First-principles data

amorphous In-Ga-Zn-O (In:Ga:Zn = 2:3:1), Ga atom (bonded to 4 O; to 5 O without the defect; 3.69 Å from the defect) at interstitial H (charge -1; as H on metal; nearest metals In at 1.9 Å, In at 2.0 Å, Ga at 3.0 Å, Ga at 3.2 Å and In at 3.4 Å)
functional: r²SCAN
remark: not checked against measurements; a learned potential made the glass; the structure isn't a minimum in HSE06; usually not the lowest form at this charge; without the cell's charged background, about 0.2 eV higher per unit of positive charge; with the core hole its sign may differ
Ga 1s XPS binding energy shift (initial-state approximation) referenced to the mean of all Ga sites in the defect-free film: -0.34 eV
defect-induced initial-state shift in the Ga 1s binding energy of the same atom: 0.03 eV

In-Ga-O in the amorphous phase (In:Ga at. ratio 1:2), Ga atom (bonded to 5 O; 2.32 Å from the defect) at an O vacancy with two H 3.5 and 4.1 Å away (charge 0; as two H on metals; the missing O was bonded to 1 In and 2 Ga; the metals nearest to the vacant site are Ga at 2.0 Å, In at 2.0 Å, Ga at 2.3 Å, In at 3.0 Å and In at 3.5 Å)
functional: r²SCAN
remark: not checked against measurements; a learned potential made the glass; with the core hole its sign may differ
Ga 1s XPS binding energy shift (initial-state approximation) referenced to the mean of all Ga sites in the defect-free film: -0.11 eV
defect-induced initial-state shift in the Ga 1s binding energy of the same atom: -0.21 eV

amorphous form of InGaZnO4, Ga atom (bonded to 4 O; 3.59 Å from the defect) at an O vacancy (charge +2; the missing O was bonded to 1 In, 1 Ga and 2 Zn; nearest metals Zn at 2.2 Å, Zn at 2.4 Å, Ga at 2.5 Å, In at 2.6 Å and Ga at 3.5 Å)
functional: r²SCAN
remark: not checked against measurements; a learned potential made the glass; without the cell's charged background, about 0.2 eV higher per unit of positive charge; with the core hole its sign may differ
Ga 1s XPS binding energy shift (initial-state approximation) referenced to the mean of all Ga sites in the defect-free film: 0.14 eV
defect-induced initial-state shift in the Ga 1s binding energy of the same atom: 0.03 eV

amorphous In-Ga-Zn-O (In:Ga:Zn = 1:4:1), Ga atom (bonded to 6 O; 3.44 Å from the defect) at interstitial H (charge -1; as H on metal; nearest metals Ga at 1.6 Å, Zn at 1.8 Å, Ga at 2.8 Å, Ga at 2.9 Å and Ga at 3.0 Å)
functional: r²SCAN
remark: not checked against measurements; a learned potential made the glass; usually not the lowest form at this charge; without the cell's charged background, about 0.2 eV higher per unit of positive charge; with the core hole its sign may differ
Ga 1s XPS binding energy shift (initial-state approximation) referenced to the mean of all Ga sites in the defect-free film: -0.11 eV
defect-induced initial-state shift in the Ga 1s binding energy of the same atom: -0.07 eV